When (NH4)2C8O4F4 (C2/m) is calculated with r2SCAN+rVV10, the electrons per atom (filled shells, C 2p) is 2.3, the band centre from the valence band top (filled shells, C 2p) is -5.65 eV, the electrons per atom (filled shells, H 1s) is 0.5, the band centre from the valence band top (filled shells, H 1s) is -7.41 eV, the electrons per atom (filled shells, O 2p) is 4.7 and the band centre from the valence band top (filled shells, O 2p) is -2.67 eV. When Ni14IrGa (Amm2) is calculated with r2SCAN, the field gradient Vzz (Ga) is -5.31 ×10²¹ V/m², the field gradient's asymmetry (Ga) is 0.13, the quadrupole coupling size (Ga) is 21.9 MHz and the highest NQR line (Ga) is 11.0 MHz. When KBiMnCl6 (P-31c) is calculated with r2SCAN+U+rVV10, the site moments (Mn) is 4.50 μB. We ran r2SCAN on HfMoZn4 (F-43m) (remark: metallic, and in good metals electrons carry most of the heat) and found that its electronic thermal conductivity by Wiedemann Franz at 300 K is 17 W/(m K), its bulk over shear modulus is 1.64, its longitudinal sound speed is 5.24 km/s, its transverse sound speed is 3.04 km/s, its mean sound speed is 3.38 km/s, its Debye temperature is 410 K and its minimum lattice thermal conductivity is 1.0 W/(m K). We ran r2SCAN+rVV10 on CaLaAuSe3 (Cmcm) and found that its electrons per atom (filled shells, La 5d) is 1.9, its electrons per atom (filled shells, La 4f) is 0.2, its band centre from the valence band top (filled shells, La 4f) is -1.37 eV, its electrons per atom (filled shells, Au 5d) is 9.6, its band centre from the valence band top (filled shells, Au 5d) is -3.87 eV and its electrons per atom (filled shells, Se 4p) is 4.9. We ran r2SCAN on Zr2PdN (Cmcm) and found that its absorption of a small sphere in water (400 to 700 nm) is 17 μm²/μm³ and its absorption of a small sphere in water (700 to 1350 nm) is 5.4 μm²/μm³. When Pb2V5O12 (P2/c) is calculated with r2SCAN+U, the mean Bader basin volume (Pb) is 20.5 Å³, the mean Bader basin volume (V) is 8.0 Å³ and the mean Bader basin volume (O) is 14.3 Å³. We ran r2SCAN shifted to the HSE06 gap on BaNb2O6 (Pmma) and found that its refractive index at long wavelengths is 2.20, its electronic permittivity is 4.84, its refractive index at 589 nm is 2.28, its birefringence at long wavelengths is 0.205, its birefringence at 589 nm is 0.252 and its Abbe number is 20.